Simulation summary

HSE06 gives Ge1 Si2 [Imma] (biaxially strained by -3% in the (001) plane, cell otherwise fixed) a computed bandgap of 0.77 eV.
r2SCAN gives C3 Ge1 Si4 [I-42m] (+1.6% strain along [001], no Poisson relaxation) a strain energy per atom of 2.894 meV atom⁻¹ and a tension-positive uniaxial stress of 4.696 GPa.
PBEsol predicts that La1 Mg1 Pd2 Zn1 [I-4m2] (at the lattice parameters of SrMgPd2Zn) has a 300 K lattice-scattering resistivity in the basal plane of 17.15 μΩ·cm, an e-ph resistivity at room temperature (I ∥ c) of 23.57 μΩ·cm, an electron-phonon mass enhancement parameter λ of 0.388 and an electron mean free path λ (300 K) of 7.290 nm.
HSE06 gives Bi1 Li1 O1 Se1 [P4/nmm] ((001)-plane biaxial strain: -2.25%) a computed bandgap of 2.16 eV.
HSE06 predicts that PdAuZn [Cm] (-2.25% biaxial strain in the (001) plane) has a computed bandgap of 0.00 eV.
PBEsol+D3 predicts that Cd1 I1 Li1 Se1 [R3m] (at the lattice parameters of LiHgSeI) has a computed bandgap of 1.31 eV.
Stillinger-Weber (force field) predicts that Cd6 Se3 Te4 Zn1 [R3m] has an elastic modulus C44 of 22.36 GPa, a Hill-averaged Poisson ratio of 0.287, an aggregate compressional wave velocity VP of 3.738 km/s, a shear sound speed (polycrystalline) of 2.042 km/s and a Debye characteristic temperature from elastic data of 217.3 K.
r2SCAN gives NaYRuH6 [F-43m] a computed bandgap of 2.93 eV.